- Co-Ni-Be compound CoNiBe₂ (space group I4/mmm, No. 139): r2SCAN phonon-limited resistivity at 300 K along the best direction in r2SCAN, with any correction for spin-orbit coupling 3.65 μΩ cm
- La₂SiAs (space group Cmcm, No. 63): r2SCAN phonon-limited resistivity at 300 K along the best direction in r2SCAN, with any correction for spin-orbit coupling 46.01 μΩ cm
- NiAlSi (nickel aluminum silicide) (space group P4/nmm, No. 129), spin-orbit: if heavy: r2SCAN phonon-limited resistivity at 300 K along the best direction in r2SCAN, with any correction for spin-orbit coupling 8.09 μΩ cm, ratio of the highest to the lowest resistivity by direction in r2SCAN, with any correction for spin-orbit coupling 1.58, phonon-limited resistivity at 77 K by Ziman's formula in r2SCAN, with any correction for spin-orbit coupling 0.95 μΩ cm, rise of the phonon-limited resistivity with temperature at 300 K in r2SCAN, with any correction for spin-orbit coupling 0.401 % per K, Drude lifetime of the electrons at 300 K in r2SCAN, with any correction for spin-orbit coupling 11.1 fs, plasma energy in r2SCAN, with any correction for spin-orbit coupling 6.93 eV
- Sr-Mg-Cu-Zn compound Sr₂Mg₂Cu₃Zn₁₂ (space group R3̄m, No. 166), spin-orbit: if heavy: r2SCAN phonon-limited resistivity at 300 K along the best direction in r2SCAN, with any correction for spin-orbit coupling 15.44 μΩ cm, ratio of the highest to the lowest resistivity by direction in r2SCAN, with any correction for spin-orbit coupling 1.19, phonon-limited resistivity at 77 K by Ziman's formula in r2SCAN, with any correction for spin-orbit coupling 3.07 μΩ cm, rise of the phonon-limited resistivity with temperature at 300 K in r2SCAN, with any correction for spin-orbit coupling 0.354 % per K, Drude lifetime of the electrons at 300 K in r2SCAN, with any correction for spin-orbit coupling 11.5 fs, plasma energy in r2SCAN, with any correction for spin-orbit coupling 4.96 eV
- Sr₇LaO₈ (strontium lanthanum oxide) (space group Fm3̄m, No. 225), spin-orbit: if heavy: r2SCAN phonon-limited resistivity at 300 K along the best direction in r2SCAN, with any correction for spin-orbit coupling 37.39 μΩ cm, ratio of the highest to the lowest resistivity by direction in r2SCAN, with any correction for spin-orbit coupling 1.00, phonon-limited resistivity at 77 K by Ziman's formula in r2SCAN, with any correction for spin-orbit coupling 3.13 μΩ cm, rise of the phonon-limited resistivity with temperature at 300 K 0.410 % per K, Drude lifetime of the electrons at 300 K in r2SCAN, with any correction for spin-orbit coupling 16.3 fs, plasma energy in r2SCAN, with any correction for spin-orbit coupling 2.83 eV
- Co-Cu-Al compound CoCuAl₃ (space group P3̄m1, No. 164): r2SCAN phonon-limited resistivity at 300 K along the best direction in r2SCAN, with any correction for spin-orbit coupling 5.71 μΩ cm
- Sc-Rh-In compound ScRh₂In (space group Fm3̄m, No. 225), spin-orbit: if heavy: r2SCAN phonon-limited resistivity at 300 K along the best direction in r2SCAN, with any correction for spin-orbit coupling 8.64 μΩ cm, ratio of the highest to the lowest resistivity by direction in r2SCAN, with any correction for spin-orbit coupling 1.00, phonon-limited resistivity at 77 K by Ziman's formula in r2SCAN, with any correction for spin-orbit coupling 1.29 μΩ cm, rise of the phonon-limited resistivity with temperature at 300 K in r2SCAN, with any correction for spin-orbit coupling 0.365 % per K, Drude lifetime of the electrons at 300 K in r2SCAN, with any correction for spin-orbit coupling 57.6 fs, plasma energy in r2SCAN 3.14 eV
- Ca-Cu-Al compound CaCu₂Al (space group R3̄m, No. 166): r2SCAN phonon-limited resistivity at 300 K along the best direction in r2SCAN, with any correction for spin-orbit coupling 4.86 μΩ cm
- Ca-Pd-Zn compound Ca₂Pd₂Zn (space group Immm, No. 71), spin-orbit: if heavy: r2SCAN phonon-limited resistivity at 300 K along the best direction in r2SCAN, with any correction for spin-orbit coupling 6.34 μΩ cm, ratio of the highest to the lowest resistivity by direction in r2SCAN, with any correction for spin-orbit coupling 1.92, phonon-limited resistivity at 77 K by Ziman's formula in r2SCAN, with any correction for spin-orbit coupling 1.69 μΩ cm, rise of the phonon-limited resistivity with temperature at 300 K in r2SCAN, with any correction for spin-orbit coupling 0.351 % per K, Drude lifetime of the electrons at 300 K 19.7 fs, plasma energy in r2SCAN 5.22 eV
- Co-Be-Ga compound CoBe₈Ga (space group R3m, No. 160), spin-orbit: if heavy: r2SCAN phonon-limited resistivity at 300 K along the best direction in r2SCAN, with any correction for spin-orbit coupling 26.40 μΩ cm, ratio of the highest to the lowest resistivity by direction in r2SCAN, with any correction for spin-orbit coupling 1.22, phonon-limited resistivity at 77 K by Ziman's formula in r2SCAN, with any correction for spin-orbit coupling 2.15 μΩ cm, rise of the phonon-limited resistivity with temperature at 300 K in r2SCAN, with any correction for spin-orbit coupling 0.465 % per K, Drude lifetime of the electrons at 300 K in r2SCAN, with any correction for spin-orbit coupling 11.8 fs, plasma energy in r2SCAN, with any correction for spin-orbit coupling 3.73 eV
- CrP (space group P-6m2), spin-orbit: if heavy: r2SCAN phonon-limited resistivity at 300 K along the best direction in r2SCAN, with any correction for spin-orbit coupling 21.26 μΩ cm, ratio of the highest to the lowest resistivity by direction in r2SCAN, with any correction for spin-orbit coupling 1.02, phonon-limited resistivity at 77 K by Ziman's formula in r2SCAN, with any correction for spin-orbit coupling 1.73 μΩ cm, rise of the phonon-limited resistivity with temperature at 300 K in r2SCAN, with any correction for spin-orbit coupling 0.414 % per K, Drude lifetime of the electrons at 300 K in r2SCAN, with any correction for spin-orbit coupling 12.0 fs, plasma energy in r2SCAN, with any correction for spin-orbit coupling 4.37 eV
- Co-Cu-Al compound CoCu₃Al₆ (space group P3̄m1, No. 164), spin-orbit: if heavy: r2SCAN phonon-limited resistivity at 300 K along the best direction in r2SCAN, with any correction for spin-orbit coupling 7.73 μΩ cm, ratio of the highest to the lowest resistivity by direction in r2SCAN, with any correction for spin-orbit coupling 1.44, phonon-limited resistivity at 77 K by Ziman's formula in r2SCAN, with any correction for spin-orbit coupling 0.80 μΩ cm, rise of the phonon-limited resistivity with temperature at 300 K in r2SCAN, with any correction for spin-orbit coupling 0.402 % per K, Drude lifetime of the electrons at 300 K in r2SCAN, with any correction for spin-orbit coupling 28.9 fs, plasma energy in r2SCAN 4.43 eV